Within DFT-PBEsol, P42/nmc-phase HfO2 whose cation sites are 3.12% Sr and whose O sites are 1.56% vacant, the vacancies compensating the dopant (stress-free, Hf31SrO63 SQS supercell, one configuration) (remark: the same calculation in r2SCAN+rVV10 missed its lab check; the tetragonal cell is distorted, and is tetragonal only on average) is found to have a mean static relative permittivity at constant strain of 29.0, a smallest principal component of the clamped static dielectric tensor of 23.5, an intermediate principal value of the clamped static dielectric tensor of 30.7 and a highest principal component of the static clamped-strain permittivity of 32.8. Within r2SCAN+rVV10, tetragonal (P42/nmc) HfO2 with La on 12.5% of the cation sites and compensating vacancies on 3.12% of the O sites (clamped to the polar phase's (001) plane at -2% biaxial strain, in its own lowest orientation, one quasi-random Hf28La4O62 cell) (remark: this method missed its lab check; the tetragonal cell is distorted, and is tetragonal only on average) is found to have a mean static relative permittivity at constant strain of 29.2, an out-of-plane static permittivity at constant strain, with the four-fold axis perpendicular to the film of 22.5, a smallest principal component of the clamped static dielectric tensor of 21.5, an intermediate principal value of the clamped static dielectric tensor of 25.8 and a highest principal component of the static clamped-strain permittivity of 40.2. polar orthorhombic (Pca21) Hf0.5Zr0.5O2 with La on 12.5% of the cation sites and compensating vacancies on 3.12% of the O sites ((001) film at +2% biaxial strain, one quasi-random Hf14Zr14La4O62 cell) was studied in DFT-r2SCAN (remark: not checked against measurements; the polar phase is strongly distorted), where its mean static relative permittivity at constant strain equals 30.1, its clamped out-of-plane dielectric constant of the film (static) equals 34.5, its average ion-clamped dielectric constant ε∞ equals 4.74, its εaa(0) at fixed strain, a being the long axis equals 23.6, its low-frequency dielectric constant along [010], clamped cell equals 32.0 and its static relative permittivity εr along the polar c-axis at constant strain equals 34.5. Within DFT-HSE06, Ge:ZrO2, monoclinic P21/c, with Ge on 3.12% of cation sites and uncompensated V_O on 1.56% of O sites (stress-free, Zr31GeO63 SQS supercell, one configuration) (remark: not checked against measurements) is found to have a mean static relative permittivity at constant strain of 19.2, an average ion-clamped dielectric constant ε∞ of 4.54, a smallest principal component of the clamped static dielectric tensor of 16.5, an intermediate principal value of the clamped static dielectric tensor of 19.9 and a highest principal component of the static clamped-strain permittivity of 21.2. Within DFT-HSE06, monoclinic (P21/c) ZrO2 with Al on 6.25% of the cation sites, Ce on 3.12% of the cation sites and compensating vacancies on 1.56% of the O sites (stress-free, one quasi-random Zr29Al2CeO63 cell) is found to have a mean static relative permittivity at constant strain of 20.0, a smallest principal component of the clamped static dielectric tensor of 17.4, an intermediate principal value of the clamped static dielectric tensor of 21.2 and a highest principal component of the static clamped-strain permittivity of 21.4. monoclinic (P21/c) HfO2 (clamped to the polar phase's (011) plane at +1% biaxial strain, in its own lowest orientation) was studied in DFT (LDA) (remark: not checked against measurements), where its mean static relative permittivity at constant strain equals 19.0, its static permittivity normal to the film (at fixed strain, with its long axis in the film's plane and its twofold axis at about 45° to the film's normal) equals 20.9, its average ion-clamped dielectric constant ε∞ equals 5.06, its smallest principal component of the clamped static dielectric tensor equals 14.5, its intermediate principal value of the clamped static dielectric tensor equals 20.8 and its highest principal component of the static clamped-strain permittivity equals 21.7. Within DFT (LDA), perovskite-type CaTiO3 (biaxially strained (001) film, ε = 0%, Pnma structure, apc ≤ bpc, single domain, clamped (constant strain), T = 0 K) (remark: the same calculation in r2SCAN+rVV10 missed its lab check; functionals disagree over twofold along one direction; r2SCAN+rVV10 overestimates undoped CaTiO3's permittivity) is found to have a Tr(ε_static)/3 of 191, a static dielectric constant perpendicular to the film of 199, a static dielectric constant ε0 in the a direction of 181, a zero-frequency dielectric constant for E ∥ b of 194 and a static εr along c of 199. P42/nmc-phase HfO2 whose cation sites are 6.25% In and whose O sites are 1.56% vacant, the vacancies compensating the dopant (in-plane lattice fixed to the polar phase's (001) plane at 0% biaxial strain, most stable orientation of this phase, one Hf30In2O63 special quasirandom structure) was studied in DFT-PBEsol (remark: the same calculation in r2SCAN+rVV10 missed its lab check; the tetragonal cell is distorted, and is tetragonal only on average), where its mean static relative permittivity at constant strain equals 30.6, its out-of-plane static permittivity at fixed strain, fourfold axis in plane equals 36.0, its smallest principal component of the clamped static dielectric tensor equals 19.9, its intermediate principal value of the clamped static dielectric tensor equals 35.5 and its highest principal component of the static clamped-strain permittivity equals 36.5. Within r2SCAN+rVV10, P42/nmc-phase HfO2 whose cation sites are 3.12% Mg and whose O sites are 1.56% vacant, the vacancies compensating the dopant (in-plane lattice fixed to the polar phase's (001) plane at -2% biaxial strain, most stable orientation of this phase, one Hf31MgO63 special quasirandom structure) (remark: this method missed its lab check; the cell is held, and may deform if free; functionals disagree widely) is found to have a mean static relative permittivity at constant strain of 51.9, an out-of-plane static permittivity at constant strain, with the four-fold axis perpendicular to the film of 18.2, a smallest principal component of the clamped static dielectric tensor of 18.0, an intermediate principal value of the clamped static dielectric tensor of 56.5 and a highest principal component of the static clamped-strain permittivity of 81.2. Within DFT-PBEsol, polar orthorhombic (Pca21) ZrO2 with Ga on 12.5% of the cation sites and compensating vacancies on 3.12% of the O sites ((001) film at 0% biaxial strain, one quasi-random Zr28Ga4O62 cell) (remark: not checked against measurements; the polar phase is strongly distorted; linear only in small fields) is found to have a mean static relative permittivity at constant strain of 35.8, a clamped out-of-plane dielectric constant of the film (static) of 52.8, an εaa(0) at fixed strain, a being the long axis of 21.6, a low-frequency dielectric constant along [010], clamped cell of 33.2 and a static relative permittivity εr along the polar c-axis at constant strain of 52.8. Within r2SCAN+rVV10, Sr/Mo co-doped tetragonal ZrO2 (P42/nmc) with 3.12% Sr and 3.12% Mo on the cation sites (stress-free, Zr30SrMoO64 SQS supercell, one configuration) (remark: this method missed its lab check) is found to have a mean static relative permittivity at constant strain of 40.9, a smallest principal component of the clamped static dielectric tensor of 20.6, an intermediate principal value of the clamped static dielectric tensor of 47.7 and a highest principal component of the static clamped-strain permittivity of 54.5. monoclinic (P21/c) Hf0.5Zr0.5O2 where Al and Si occupy 12.5% and 6.25% of the cation sites and compensating vacancies occupy 3.12% of the O sites (stress-free, Hf13Zr13Al4Si2O62 SQS supercell, one configuration) was studied in DFT (LDA), where its mean static relative permittivity at constant strain equals 17.3, its smallest principal component of the clamped static dielectric tensor equals 15.6, its intermediate principal value of the clamped static dielectric tensor equals 17.8 and its highest principal component of the static clamped-strain permittivity equals 18.5.